Ba2 Ca1 O6 U1 in #12, point defect V_O, on the 8j site with fractional coordinates 0.04, 0.26, 0.31 | DD-RSH-CAM (remark: further charges may be stable) | transition level above valence band (+2/+1) 2.55 eV | transition level below conduction band (+2/+1) 3.31 eV | transition level above valence band (+1/0) 4.03 eV | transition level below conduction band (+1/0) 1.82 eV
Cs2Ni3S4 in P63/mmc, Ba on Cs's site | HSE06 hybrid DFT (remark: further charges may be stable) | transition level above valence band (+1/0) 1.24 eV | transition level below conduction band (+1/0) 1.14 eV
Ca2 O10 Si2 Sn1 Ti1 in #2, point defect V_Si | r2SCAN with HSE06 band edges (remark: further charges may be stable) | transition level above valence band (+4/+3) 0.39 eV | transition level below conduction band (+4/+3) 4.66 eV
N3 Y1 Zn3 in #194, point defect Cr_Zn, Wyckoff 4f, x = 1/3, y = 2/3, z = 0.63 | r2SCAN with HSE06 band edges | transition level above valence band (+4/+3) 0.19 eV | transition level above valence band (+3/+2) 0.22 eV
O8 Sn3 Ti1 in #71, point defect N_O, 4h position, fractional coordinates 0, 0.2, 0.5 | r2SCAN with HSE06 band edges | transition level above valence band (+3/+2) 0.62 eV
N2 W1 in #227, point defect Nb_W | HSE06 hybrid DFT | transition level above valence band (0/-1) 0.22 eV | transition level below conduction band (0/-1) 1.15 eV
arsenopyrite-type RhP2, point defect O_P, at (0.34, 0.62, 0.13) on a 4e lattice site | DD-RSH-CAM | transition level above valence band (+1/0) 0.19 eV | transition level below conduction band (+1/0) 0.36 eV
wurtzite BeO, (Li_Be + Li_Be) complex | r2SCAN meta-GGA | transition level above valence band (0/-1) 0.35 eV
Ba2 O1 Se1 in #31, point defect O_i | r2SCAN+rVV10 with HSE06 band edges (remark: further charges may be stable) | transition level above valence band (-1/-2) 1.48 eV | transition level below conduction band (-1/-2) 1.42 eV
N3 Sr2 V1 in #15, point defect v_V | r2SCAN with HSE06 band edges | transition level above valence band (-1/-3) 2.52 eV | transition level below conduction band (-1/-3) 0.02 eV
Ag2SiO3 in P212121, O vacancy, site 4a at 0.1 0.94 0.96 | r2SCAN with HSE06 band edges (remark: further charges may be stable) | transition level above valence band (+2/0) 0.96 eV | transition level below conduction band (+2/0) 1.06 eV
Ag1 K2 Sb1 in #63, point defect H_i | DD-RSH-CAM | transition level above valence band (+1/-1) 1.28 eV | transition level below conduction band (+1/-1) 0.81 eV
rhombohedral LaAlO3 in R-3c, vacancy of Al next to interstitial H | PBE0 (remark: a level of v_Al–H_i may be missing; at or just beyond a band edge in HSE06) | transition level above valence band (-2/-4) 5.88 eV | transition level below conduction band (-2/-4) 0.32 eV
As2 O6 Pb1 in #162, point defect Mn_As | r2SCAN with HSE06 band edges (remark: further charges may be stable) | transition level above valence band (0/-1) 0.39 eV | transition level below conduction band (0/-1) 3.47 eV
Ba4 O19 Sb6 in #197, point defect H_i | r2SCAN with HSE06 band edges | transition level above valence band (+1/0) 2.73 eV
Nb9O21(PO4) in I-4, Nb vacancy, site 8g at 0.11 0.67 -0.0 | r2SCAN with HSE06 band edges (remark: By its imaginary polar vibration the perfect crystal would distort at 0 K, and these numbers are for the undistorted form) | transition level above valence band (+1/0) 1.08 eV
clinoenstatite (MgSiO3) in #14, point defect O_i | HSE06 hybrid DFT (remark: further charges may be stable) | transition level above valence band (0/-1) 2.73 eV | transition level below conduction band (0/-1) 4.01 eV | transition level above valence band (-1/-2) 3.08 eV | transition level below conduction band (-1/-2) 3.65 eV
molybdenite (MoS2) in #194, (P_S + Nb_Mo) complex | HSE06 hybrid DFT | transition level above valence band (0/-1) 0.11 eV
SnNb2O6 in C2/c, Ni on Nb's site | r2SCAN with HSE06 band edges | transition level above valence band (-2/-3) 0.30 eV
α-GeTe in R3m, interstitial F | HSE06 hybrid DFT (remark: further charges may be stable) | transition level above valence band (+1/-1) 0.08 eV | transition level below conduction band (+1/-1) 0.65 eV
alpha-FeP4, point defect Ge_P, at (0.07, 0.72, 0.86) on a 4e lattice site | DD-RSH-CAM | transition level above valence band (0/-1) 1.10 eV | transition level below conduction band (0/-1) 0.72 eV
La0.1818Si0.1818O0.6364 glass, point defect Ag_i, arithmetic mean over sites | r2SCAN meta-GGA (remark: the same calculation in HSE06 failed its lab check; a learned potential made the glass) | transition level above valence band (+3/+2) 0.66 eV | transition level above valence band (+2/+1) 0.32 eV | transition level above valence band (+1/0) 3.61 eV | transition level above valence band (0/-1) 3.15 eV | transition level above valence band (+3/+1) 0.49 eV | transition level above valence band (+1/-1) 3.38 eV
Se2 Te1 in #166, point defect V_Te | r2SCAN+rVV10 with HSE06 band edges (remark: further charges may be stable) | transition level above valence band (+4/+2) 0.14 eV | transition level below conduction band (+4/+2) 0.27 eV | transition level above valence band (+2/0) 0.18 eV | transition level below conduction band (+2/0) 0.23 eV
Fr2 O12 W3 Zr1 in #5, point defect Zr_W, 4c (0.25, 0.73, 0.98) | r2SCAN with HSE06 band edges | transition level above valence band (+2/+1) 0.92 eV | transition level below conduction band (+2/+1) 3.46 eV